compound; space group; theory; result
Cr₈Rh; I4/mmm, tetragonal; PBEsol; "elastic stiffness c33 490.4 GPa; elastic stiffness c44 99.78 GPa; Poisson's ratio from the Hill-averaged bulk and shear moduli 0.324; v_L (polycrystal) 7.129 km s⁻¹; polycrystalline shear wave velocity 3.635 km s⁻¹; Debye temperature from elastic wave velocities 537.0 K"
Nb₃VGa₂C₂; P3m1, trigonal; PBEsol; "elastic stiffness c33 294.9 GPa; elastic stiffness c44 142.2 GPa; Poisson's ratio from the Hill-averaged bulk and shear moduli 0.244; v_L (polycrystal) 6.777 km s⁻¹; polycrystalline shear wave velocity 3.942 km s⁻¹; Debye temperature from elastic wave velocities 546.0 K"
BaNbP₂O₈; P3̄m1, trigonal; PBEsol; "elastic stiffness c33 78.61 GPa; elastic stiffness c44 41.73 GPa; Poisson's ratio from the Hill-averaged bulk and shear moduli 0.264"
CsHgBiF6; P312; PBEsol; "elastic stiffness c33 17.62 GPa; elastic stiffness c44 8.05 GPa; Poisson's ratio from the Hill-averaged bulk and shear moduli 0.359; v_L (polycrystal) 2.365 km s⁻¹; polycrystalline shear wave velocity 1.109 km s⁻¹; Debye temperature from elastic wave velocities 130.6 K"
Ca₄MgIn₃; R3̄m, rhombohedral; r2SCAN; "elastic stiffness c33 87.73 GPa; elastic stiffness c44 19.56 GPa; Poisson's ratio from the Hill-averaged bulk and shear moduli 0.234; v_L (polycrystal) 4.141 km s⁻¹; polycrystalline shear wave velocity 2.441 km s⁻¹; Debye temperature from elastic wave velocities 262.9 K"
Mg₂RhAl₃; R3̄m, rhombohedral; PBEsol; "elastic stiffness c33 225.1 GPa; elastic stiffness c44 69.22 GPa; Poisson's ratio from the Hill-averaged bulk and shear moduli 0.239"
Rb₂NiH₄; I4/mmm, tetragonal; GAM; "elastic stiffness c33 28.97 GPa; elastic stiffness c44 5.78 GPa; Poisson's ratio from the Hill-averaged bulk and shear moduli 0.292; v_L (polycrystal) 2.987 km s⁻¹; polycrystalline shear wave velocity 1.618 km s⁻¹; Debye temperature from elastic wave velocities 194.8 K"
Sr₂Sc₂Bi₂S; I4/mmm, tetragonal; PBEsol; "elastic stiffness c33 91.80 GPa; elastic stiffness c44 16.65 GPa; Poisson's ratio from the Hill-averaged bulk and shear moduli 0.267; v_L (polycrystal) 3.773 km s⁻¹; polycrystalline shear wave velocity 2.127 km s⁻¹; Debye temperature from elastic wave velocities 230.7 K"
Sr₈Ca; I4/mmm, tetragonal; PBEsol; "elastic stiffness c33 16.16 GPa; elastic stiffness c44 12.12 GPa; Poisson's ratio from the Hill-averaged bulk and shear moduli 0.284; v_L (polycrystal) 2.816 km s⁻¹; polycrystalline shear wave velocity 1.547 km s⁻¹; Debye temperature from elastic wave velocities 138.9 K"
Y₃CoAl₃Sn₂; P6̄2m, hexagonal; PBEsol; "elastic stiffness c33 162.2 GPa; elastic stiffness c44 86.46 GPa; Poisson's ratio from the Hill-averaged bulk and shear moduli 0.213; v_L (polycrystal) 5.392 km s⁻¹; polycrystalline shear wave velocity 3.257 km s⁻¹; Debye temperature from elastic wave velocities 390.0 K"
Mg3Y3CuZn2; P-62m; PBEsol; "elastic stiffness c33 76.11 GPa; elastic stiffness c44 50.54 GPa; Poisson's ratio from the Hill-averaged bulk and shear moduli 0.291; v_L (polycrystal) 4.708 km s⁻¹; polycrystalline shear wave velocity 2.558 km s⁻¹; Debye temperature from elastic wave velocities 305.1 K"
Au₈AgZn₆; R3̄, rhombohedral; PBEsol; "elastic stiffness c33 199.5 GPa; elastic stiffness c44 25.18 GPa; Poisson's ratio from the Hill-averaged bulk and shear moduli 0.388; v_L (polycrystal) 3.305 km s⁻¹; polycrystalline shear wave velocity 1.416 km s⁻¹; Debye temperature from elastic wave velocities 186.0 K"
WMo2CrN4; P3m1; PBEsol; "elastic stiffness c33 816.3 GPa; elastic stiffness c44 227.9 GPa; Poisson's ratio from the Hill-averaged bulk and shear moduli 0.244"
HfTiAs; I4/mmm; r2SCAN; "elastic stiffness c33 279.7 GPa; elastic stiffness c44 67.02 GPa; Poisson's ratio from the Hill-averaged bulk and shear moduli 0.284; v_L (polycrystal) 5.119 km s⁻¹; polycrystalline shear wave velocity 2.812 km s⁻¹; Debye temperature from elastic wave velocities 361.2 K"
RuCo₂PtAl₄; R3̄m, rhombohedral; r2SCAN; "elastic stiffness c33 376.4 GPa; elastic stiffness c44 96.78 GPa; Poisson's ratio from the Hill-averaged bulk and shear moduli 0.279; v_L (polycrystal) 6.341 km s⁻¹; polycrystalline shear wave velocity 3.509 km s⁻¹; Debye temperature from elastic wave velocities 500.9 K"
Ta₃In₂Se₆; R32, rhombohedral; PBEsol; "elastic stiffness c33 89.42 GPa; elastic stiffness c44 22.70 GPa; Poisson's ratio from the Hill-averaged bulk and shear moduli 0.243; v_L (polycrystal) 3.530 km s⁻¹; polycrystalline shear wave velocity 2.056 km s⁻¹; Debye temperature from elastic wave velocities 239.1 K"
CaMgCu; P4/nmm, tetragonal; HSE06; "elastic stiffness c33 55.39 GPa; elastic stiffness c44 25.45 GPa; Poisson's ratio from the Hill-averaged bulk and shear moduli 0.258"
SrAg₂GaSi; I4mm, tetragonal; r2SCAN; "elastic stiffness c33 114.3 GPa; elastic stiffness c44 36.12 GPa; Poisson's ratio from the Hill-averaged bulk and shear moduli 0.294; v_L (polycrystal) 4.250 km s⁻¹; polycrystalline shear wave velocity 2.297 km s⁻¹; Debye temperature from elastic wave velocities 276.8 K"
Cr₄AuGaC₂; P6̄m2, hexagonal; r2SCAN; "elastic stiffness c33 340.9 GPa; elastic stiffness c44 73.73 GPa; Poisson's ratio from the Hill-averaged bulk and shear moduli 0.306; v_L (polycrystal) 6.019 km s⁻¹; polycrystalline shear wave velocity 3.179 km s⁻¹; Debye temperature from elastic wave velocities 471.3 K"
Rh₃InGaS₂; R3̄m, rhombohedral; HSE06; "elastic stiffness c33 204.0 GPa; elastic stiffness c44 39.99 GPa; max. Γ phonon freq. (computed cell) 460.6 1/cm; Poisson's ratio from the Hill-averaged bulk and shear moduli 0.306; v_L (polycrystal) 4.966 km s⁻¹; polycrystalline shear wave velocity 2.623 km s⁻¹"
IrNi₂; I4/mmm, tetragonal; HISS; "elastic stiffness c33 295.8 GPa; elastic stiffness c44 205.1 GPa; Poisson's ratio from the Hill-averaged bulk and shear moduli 0.315"
Cs₂PdTeO₆; P3̄m1, trigonal; PBEsol; "elastic stiffness c33 232.1 GPa; elastic stiffness c44 2.78 GPa; Poisson's ratio from the Hill-averaged bulk and shear moduli 0.329"
CaPd₂In₇; I4/mmm, tetragonal; PBEsol; "elastic stiffness c33 108.1 GPa; elastic stiffness c44 25.23 GPa; Poisson's ratio from the Hill-averaged bulk and shear moduli 0.315; v_L (polycrystal) 3.672 km s⁻¹; polycrystalline shear wave velocity 1.907 km s⁻¹; Debye temperature from elastic wave velocities 224.6 K"
Al₂SiSe; I4̄2d, tetragonal; LDA; "elastic stiffness c33 98.32 GPa; elastic stiffness c44 41.15 GPa; max. Γ phonon freq. (computed cell) 470.9 1/cm; Poisson's ratio from the Hill-averaged bulk and shear moduli 0.289; v_L (polycrystal) 6.102 km s⁻¹; polycrystalline shear wave velocity 3.326 km s⁻¹"
AgAlSiTe4; I-4; r2SCAN; "elastic stiffness c33 48.44 GPa; elastic stiffness c44 26.05 GPa; Poisson's ratio from the Hill-averaged bulk and shear moduli 0.257; v_L (polycrystal) 3.306 km s⁻¹; polycrystalline shear wave velocity 1.890 km s⁻¹; Debye temperature from elastic wave velocities 198.8 K"
VMoMnFeAl; R3m; PBEsol; "elastic stiffness c33 420.8 GPa; elastic stiffness c44 118.3 GPa; Poisson's ratio from the Hill-averaged bulk and shear moduli 0.278; v_L (polycrystal) 7.252 km s⁻¹; polycrystalline shear wave velocity 4.019 km s⁻¹; Debye temperature from elastic wave velocities 578.0 K"
HfTi₃C₂As₂; P3m1, trigonal; PBEsol; "elastic stiffness c33 305.2 GPa; elastic stiffness c44 155.2 GPa; Poisson's ratio from the Hill-averaged bulk and shear moduli 0.303; v_L (polycrystal) 6.155 km s⁻¹; polycrystalline shear wave velocity 3.271 km s⁻¹; Debye temperature from elastic wave velocities 456.4 K"
MgHfPt₂Bi₂; I4̄2d, tetragonal; PBEsol; "elastic stiffness c33 161.9 GPa; elastic stiffness c44 42.64 GPa; Poisson's ratio from the Hill-averaged bulk and shear moduli 0.334; v_L (polycrystal) 3.599 km s⁻¹; polycrystalline shear wave velocity 1.796 km s⁻¹; Debye temperature from elastic wave velocities 212.8 K"
SrZn2InGa; I4mm; PBEsol; "elastic stiffness c33 88.88 GPa; elastic stiffness c44 19.97 GPa; Poisson's ratio from the Hill-averaged bulk and shear moduli 0.302; v_L (polycrystal) 3.766 km s⁻¹; polycrystalline shear wave velocity 2.007 km s⁻¹; Debye temperature from elastic wave velocities 240.0 K"
Lu₂SnCl₂; P3̄m1, trigonal; optB88-vdW; "elastic stiffness c33 34.03 GPa; elastic stiffness c44 11.57 GPa; Poisson's ratio from the Hill-averaged bulk and shear moduli 0.323"
Y₃PdAl₅; P6̄2m, hexagonal; PBEsol; "elastic stiffness c33 151.4 GPa; elastic stiffness c44 85.26 GPa; Poisson's ratio from the Hill-averaged bulk and shear moduli 0.217; v_L (polycrystal) 6.098 km s⁻¹; polycrystalline shear wave velocity 3.667 km s⁻¹; Debye temperature from elastic wave velocities 443.7 K"
Ti₄AgAl₅; P4/mmm, tetragonal; PBEsol; "elastic stiffness c33 156.3 GPa; elastic stiffness c44 98.59 GPa; Poisson's ratio from the Hill-averaged bulk and shear moduli 0.281; v_L (polycrystal) 6.630 km s⁻¹; polycrystalline shear wave velocity 3.659 km s⁻¹; Debye temperature from elastic wave velocities 483.6 K"